We ran r2SCAN meta-GGA on CaInAlTe4 (P4/nbm) and found that its density is 4.851 g/cm³, its mean distance to the nearest neighbour is 2.776 Å, its lattice constant a is 8.199 Å, its lattice constant c is 7.050 Å and its mean distance from Ca to its 8 nearest neighbours is 3.419 Å. We ran r2SCAN meta-GGA on RbAgAu2Se2 (C2/m) and found that its energy of formation is -0.52 eV/atom. When Bi4Sb2S3 (P-3m1) (+1.5% biaxial strain in the (0001) plane) is calculated with r2SCAN+D3(BJ), the volume is 28.7 Å³/atom. We ran r2SCAN meta-GGA on Heusler ScNi2In and found that its density of states within about 0.2 eV of the Fermi level is 0.588 states/eV per atom, its mean Fermi velocity is 5.105 10⁵ m/s, its Drude plasma energy (mean over directions) is 5.373 eV and its resistivity times mean free path, ρλ (mean over directions) is 9.194 10⁻¹⁶ Ω m².